Simulation summary

Calculations on thermal ALD of Mo2N on Mo/N-terminated β-Mo2N(001) from MoO2Cl2, then NH3 (doses: 10 Pa for 2 s then 100 Pa for 10 s, with 5 s purges) with a mean-field microkinetic model on RPBE//rev-vdW-DF2 (worse than guessing on published processes) (remark: this model missed its lab check; the model lacks some of a nitride's states, so a lack of growth may be false; saturation is unsure, as dense layers rebuild the surface; no growth of Mo2N; that may be false, as this functional puts deposition too far uphill) yield a net Mo growth per cycle (400 °C) of -0.017 atoms/nm² and a net N growth per cycle (400 °C) of -0.0084 atoms/nm².

With a mean-field microkinetic model on rev-vdW-DF2 (worse than guessing on published processes), we obtain for thermal ALD of Mo5Si3 on Si-terminated Mo5Si3(110) from MoF6, then SiH3Cl (doses: 10 Pa for 2 s then 100 Pa for 10 s, with 5 s purges) (remark: this model missed its lab check; some by-products' volatility is assumed; saturation is unsure, as dense layers rebuild the surface; no growth of Mo5Si3; that may be false, as this functional puts deposition too far uphill) a net Mo growth per cycle (100 °C) of 0.00 atoms/nm² and a net Si growth per cycle (100 °C) of 0.00 atoms/nm².

Calculations on three-step thermal ALD of Mo on the Mo(110) surface with sequential Mo(C6H6)2, O2 and NH3 exposures (doses: 10 Pa for 2 s then 100 Pa for 10 s then 100 Pa for 10 s, with 5 s purges) with a mean-field microkinetic model on RPBE//rev-vdW-DF2 (worse than guessing on published processes) (remark: this model missed its lab check; the model has no sink for the precursor's carbon, so any that stays limits growth; saturation is unsure, as dense layers rebuild the surface; self-limited growth; the precursor alone deposits more if its residues can form a compound) yield a net Mo growth per cycle (300 °C) of 26 atoms/nm² and a net Mo growth per cycle (400 °C) of 28 atoms/nm².

Calculations on MoSi2 thermal ALD using Mo(C6H6)2 first, SiH4 second and H2 third, on the Mo/Si-terminated tetragonal MoSi2(110) substrate (doses: 10 Pa for 2 s then 100 Pa for 10 s then 100 Pa for 10 s, with 5 s purges) with a mean-field microkinetic model on rev-vdW-DF2 (worse than guessing on published processes) (remark: this model missed its lab check; the model has no sink for the precursor's carbon, so any that stays limits growth; no growth of MoSi2; that may be false, as this functional puts deposition too far uphill; the lack of growth may be false, as a ligand can't leave in the model) yield a net Mo growth per cycle (100 °C) of 0.00 atoms/nm² and a net Si growth per cycle (100 °C) of 0.00 atoms/nm².